Simulation summary

Calculations on Ir2 on S-deficient monolayer MoS2 (freestanding, one S vacancy per 16 top S sites) (lowest flat-lying form) with r²SCAN+rVV10 yield a minimum Ir-Ir interatomic distance in the cluster of 2.34 angstrom, a shortest interatomic distance to S in the surface of 2.29 angstrom, a qB(cluster) of -0.16 e, a total Hirshfeld spin moment of the cluster of 0.0 μ_B and an E_adh (vs. isolated cluster at its as-adsorbed geometry, positive if bound) of 6.21 eV.
Calculations on the RuAl(110)-supported Ir_6 cluster (bare support) (lowest heaped or upright form) with PBEsol yield a minimum Ir-Ir interatomic distance in the cluster of 2.46 angstrom, a shortest interatomic distance to Al in the surface of 2.42 angstrom, a qB(cluster) of -2.69 e, a total Hirshfeld spin moment of the cluster of 0.0 μ_B and an E_adh (vs. isolated cluster at its as-adsorbed geometry, positive if bound) of 18.70 eV.
Calculations on a 2-atom Ir cluster on bare NiSi(010), in the setting Pnma, whose b is the shortest axis (lowest form found, including any reaction with the surface) with r²SCAN+rVV10 (remark: may include a change of the surface itself; it reacts with the surface, and a lower structure may well be missing; the thin slab distorts; the surface is metastable, as it has a lower form) yield a minimum Ir-Ir interatomic distance in the cluster of 2.95 angstrom, a shortest interatomic distance to Si in the surface of 2.30 angstrom, a qB(cluster) of -3.00 e, a total Hirshfeld spin moment of the cluster of 0.0 μ_B and an E_adh (vs. isolated cluster at its as-adsorbed geometry, positive if bound) of 14.34 eV.
With r²SCAN+rVV10, we obtain for the TiC(100)-supported Ir_4 cluster (bare support) (lowest flat-lying form) a minimum Ir-Ir interatomic distance in the cluster of 2.48 angstrom, a shortest interatomic distance to C in the surface of 1.91 angstrom, a qB(cluster) of -0.75 e, a total Hirshfeld spin moment of the cluster of 2.4 μ_B and an E_adh (vs. isolated cluster at its as-adsorbed geometry, positive if bound) of 11.49 eV.